DFT results

According to r2SCAN+rVV10, one Kr atom in Si₂₂C₂₂O₃₃H₆₆ supercell representing low-k OSG (SiCOH) with one terminal methyl per Si (at one cell's lowest site, centred 2.84 Å from the nearest atom of the undisturbed glass, closest contact Kr to H 2.95 Å, at rest) (remark: the glass is a bond-switching model) has a harmonic vibrational frequency of the guest's highest mode with the glass atoms frozen of 50 cm^-1, a 2nd highest guest harmonic frequency in the frozen-host approximation of 40 cm^-1 and an ω_harm of the guest (3rd highest mode, fixed host) of 30 cm^-1.
At the DFT-PBEsol level, Lu-substituted polar orthorhombic ZrO₂ with Lu on 6.25% of cation sites and 1.56% of the O sites vacant to compensate it ((111) film at -2% biaxial strain, one quasi-random Zr30Lu2O63 cell, uniform polarization reversal through the tetragonal structure) (remark: the same calculation in r2SCAN+rVV10 missed its lab check; probably an upper bound; real films switch at far lower fields) shows a theoretical intrinsic coercivity from the steepest slope of the polarization-reversal path, forward of 7.2 MV/cm and a theoretical intrinsic coercivity from the steepest slope of the polarization-reversal path, backward of 6.4 MV/cm.
At the LAK on r2SCAN geometries level, AlSb (space group F-43m) doped with 2.7×10²⁰ cm⁻³ Te occupying 1.56% of the Sb sublattice (periodic array of neutral dopants, at the undoped r2SCAN+rVV10 lattice, no spin-orbit coupling) (remark: not checked against measurements) shows a change in VBM energy due to doping, with the host atom cores as reference of -0.025 eV, a VBM spectral weight of 99 %, a percentage contribution of tellurium to the valence band maximum (VBM) of 0.5 %, a shift of the conduction band minimum on doping, referenced to the host atomic cores of -0.033 eV, a spectral weight PKm(k) of the conduction band edge state of 95 % and a Te contribution to the conduction band minimum of 3.1 %.
According to ωB97M-V/SMD//B3LYP-D4, aqueous-phase scission of the tantalum–oxygen bond in TaO(OH)₂-OTaO(OH)₂ (a molecular model for Ta₂O₅) by the HF₂⁻ ion (4 further explicit waters, etchant at 1 mol/L, a path on which the metal first binds the new group) (remark: this method missed its lab check; includes the metal's uptake of water; the metal may hold too few waters; forms with a further bridge, which can be much lower, were left out) has a fourth transition-state free energy with respect to infinitely separated reactants (tantalum–oxygen bond cleavage, 25 °C) of -101.3 kJ/mol and a ΔGPC relative to isolated reactants (T = 25 °C) of -133.0 kJ/mol.
According to ωB97M-V//ωB97X-D3(BJ), an intermediate of the gas-phase ligand exchange Mo(CH2CHCH2)Cp(CO)2 + AlI3 → MoCpI(CO)2 + Al(CH2CHCH2)I2 (singlet, with both the old and the new bonds) (remark: not checked against measurements) has a H(298 K) − ΣH(free reactants, 298 K) of -43.4 kJ/mol.
At the optB88-vdW//rev-vdW-DF2 level, the reaction H2O* → OH* + H* on Ru(10-15) precovered with 2.4 Me-amd per nm² (1.69 nm² cell, Me-amd: N,N'-dimethylacetamidinate) (remark: not checked against measurements) shows an energy of reaction with all species adsorbed separately of -0.64 eV.
According to r2SCAN+rVV10, the band of the Hf-O stretch of OH bonded to Hf (one mode per cell) at the reacting site after the step Hf-O-H* + ZnEt2 → Hf-O-ZnEt* + C2H6 (earlier: HfCl4 binds at O-H and loses Cl as HCl, then H2O replaces the grafted group's Cl with OH, releasing HCl (three times)) on α-cristobalite SiO₂(101) with a single-silanol density of 4.9 nm⁻² (1.6 nm² cell) (remark: the product may have lower forms; less sure, as it couples to atoms that were held) has a proportion of the band due to the named motion of 50 %.
At the rev-vdW-DF2 level, decomposition of adsorbed CHCC to adsorbed CH and adsorbed C2 on Si/Ti-terminated Ti₅Si₃(0001) (remark: the program warned about an electronic state) shows a length of the breaking C-C bond at the TS of 2.39 angstrom, a magnitude of the TS imaginary frequency with the slab atoms held fixed of 186 cm^-1, a Q_ads^TS (Bader, net) of -2.97 e and a ZPE(TS) − ZPE(reactant state) of -0.05 eV.
According to ωB97M-V/SMD//B3LYP-D4, hydrolytic cleavage of the silicon–germanium bond of the SiGe model compound Si(OH)₃-GeH₃ facilitated by aqueous NH₃ (3 further explicit waters, etchant at 1 mol/L, associative path) (remark: this method missed its lab check; the change with temperature is unreliable; ωB97M-V's barriers for Ge and SiGe are far above those from measured etch rates) has a Gibbs energy of activation at 80 °C taken as the largest increase from the reactants or any preceding minimum of 69.7 kJ/mol and a log10 of the per-bond transition state theory rate in s⁻¹ at 80 °C in 1 M etchant of 2.6.
According to rev-vdW-DF2, adsorbed MoBr₄ on Mo(110) with preadsorbed Al at 14.3 atoms/nm² (1.12 nm² cell) (remark: this method missed its lab check on clean surfaces; it may split as it lands; an adsorbed state may be short-lived; the clean surface was searched harder than the layer) has an adsorption energy penalty vs. the clean surface (positive = weaker binding) of 2.61 eV.
According to r2SCAN+rVV10, the AbC AbC-stacked SnSSe/HfSe₂ heterobilayer with SnSSe on top, ordered S-Sn-Se from the bottom (sites lettered from the bottom, anions in capitals, strained to a common lattice) (remark: not checked against measurements) has a perpendicular distance between facing atomic planes of neighbouring layers of 3.041 angstrom, an electrostatic potential of the top vacuum region relative to the bottom one of 229.3 mV, a rigid-layer shear mode frequency of 16.4 cm^-1, an interlayer breathing mode frequency in the rigid-layer approximation of 28.1 cm^-1 and a bottom-to-top interlayer electron transfer Δn of 2.97 ×10¹² cm⁻².
According to DFT-r2SCAN, interstitial Ag in Nb (Im-3m) (remark: not checked against measurements) has an E_sol(Ag) vs. bulk Ag of 4.10 eV.
At the HSE06 on r2SCAN+rVV10 geometries level, polar orthorhombic (Pca21) HfO2 with Sc on 6.25% of the cation sites and compensating vacancies on 1.56% of the O sites (clamped to the polar phase's (001) plane at +1% biaxial strain, in its own lowest orientation, one quasi-random Hf30Sc2O63 cell) (remark: not checked against measurements) shows a computed E_gap (counting any defect levels) of 5.09 eV.
At the PBEsol on r2SCAN geometries level, solute Fe atoms in trigonal tungsten semicarbide (P3̄1m, #162) (rich limits set by the pure elements or spontaneous vacancies, ignoring other compounds) (remark: the same calculation in r2SCAN missed its lab check) shows an equilibrium activation energy Q for diffusion via W vacancies in the W-rich limit, measured from its lowest-energy site of 4.36 eV and a C-rich equilibrium activation enthalpy of diffusion via V_W, with its most stable site as the zero of energy of 4.25 eV.
According to DFT-r2SCAN, an O atom (bonded to 1 In and 2 Ga; 3.80 Å from the defect) at an O vacancy with one H 3.7 Å away (charge -1; as H on metal; the missing O was bonded to 1 In, 1 Ga and 1 Zn; the metals nearest to the vacant site are In at 2.2 Å, In at 2.6 Å, Ga at 3.3 Å, Zn at 3.6 Å and Ga at 3.8 Å) in amorphous InGaZnO_x (In/Ga/Zn molar ratio 2/1/1) (remark: such values missed their lab check; a learned potential made the glass; it may ionize in a larger cell; metals trap two of the electrons, and in HSE06 such forms are almost never as stable as charge +1; includes a lasting rearrangement of the glass) has a C_Q (e²qQ/h) of ¹⁷O of 5.86 MHz and an EFG tensor asymmetry of 0.25.
According to r2SCAN on r2SCAN+rVV10 geometries, a surface Hf atom (bonded to 6 O, and to N of the adsorbate; 0.9 Å below the adsorbate-free surface's top heavy atom; one of 2 alike) beside the adsorbed product of the step SiH(NMe2)3 → SiH(NMe2)2* + NMe2* on bare m-HfO₂(1̄11) surface (coverage 0.76 per nm²) (remark: the product may have lower forms) has a ground-state q_Bader(Hf) of 2.63 e and a net Bader charge of the core-ionized hafnium atom, core-hole charge included of 2.75 e.